Simulation summary

monoclinic Ca2Pd3Sb2 (space group No. 12)
functional: DFT-r2SCAN
E_f: -0.82 eV per atom

monoclinic Cd3Zn3S4Se2 (space group No. 8)
functional: DFT-HSE06
E_f: -0.84 eV per atom

Ca2Rh6B (space group Fm-3m)
functional: BEEF-vdW
remark: doubtful: it includes the strain energy of another functional's geometry
E_f: -0.35 eV per atom

orthorhombic Ta6Mo2W3Co (space group No. 71)
functional: DFT-PBEsol
E_f: -0.12 eV per atom

CsPdBr3 (space group C2/m)
functional: r2SCAN+SOC
remark: doubtful: it includes the strain energy of another functional's geometry
E_f: -1.19 eV per atom

orthorhombic Ti6Mo2Al3Co (space group No. 65)
functional: optPBE-vdW
remark: doubtful: it includes the strain energy of another functional's geometry
E_f: -0.35 eV per atom

triclinic MoWRh4 (space group No. 2)
functional: DFT-PBEsol
E_f: -0.27 eV per atom

La2NiTiO6 (space group P21/c)
functional: WC
remark: doubtful: it includes the strain energy of another functional's geometry
E_f: -3.04 eV per atom

orthorhombic CsRbTe3 (space group No. 36)
functional: PET-OMat-S (machine-learned potential)
E_f: -0.75 eV per atom

NbNiCuAl (space group F-43m)
functional: DFT-r2SCAN
E_f: -0.30 eV per atom

tetragonal MoIr8 (space group No. 139)
functional: vdW-DF
remark: doubtful: it includes the strain energy of another functional's geometry
E_f: -0.12 eV per atom

orthorhombic Ti3Pt2NiSi3 (space group No. 44)
functional: DFT-r2SCAN
E_f: -0.96 eV per atom

hexagonal Sc3Ga (space group No. 194)
functional: r2SCAN+SOC
E_f: -0.37 eV per atom

orthorhombic Co8Fe5RuNi2 (space group No. 42)
functional: DFT-PBEsol
E_f: 0.06 eV per atom

Mo4RuRh7Co4 (space group Fmm2)
functional: PET-OMat-S (machine-learned potential)
E_f: -0.10 eV per atom

tetragonal CaNiO3 (space group No. 140)
functional: DFT-HSE06
remark: doubtful: it includes the strain energy of another functional's geometry
E_f: -1.56 eV per atom

rhombohedral Mg3ZnPt6Si2 (space group No. 160)
functional: DFT-HSE06
remark: doubtful: it includes the strain energy of another functional's geometry
E_f: -0.88 eV per atom

monoclinic TiSn4S5Se5 (space group No. 8)
functional: HSE06+D3(BJ)
remark: doubtful: it includes the strain energy of another functional's geometry
E_f: -0.67 eV per atom

monoclinic Hf5ZrN4O6 (space group No. 8)
functional: DFT (LDA)
remark: doubtful: it includes the strain energy of another functional's geometry
E_f: -3.10 eV per atom

orthorhombic Ba5ZnCd5 (space group No. 38)
functional: DFT-PBEsol
E_f: -0.24 eV per atom

Ba2SrCaP2O (space group Immm)
functional: DFT-HSE06
E_f: -1.71 eV per atom

NaN3 (space group R-3m)
functional: DFT-HSE06
remark: doubtful
E_f: -0.01 eV per atom
expt.: formation enthalpy = 21.71 kJ/mol (298 K)

trigonal La3N2S (space group No. 164)
functional: optB88-vdW
remark: doubtful: it includes the strain energy of another functional's geometry
E_f: -1.86 eV per atom

Ir2PdSi2 (space group P4/mbm)
functional: mBEEF
remark: doubtful: it includes the strain energy of another functional's geometry
E_f: -0.54 eV per atom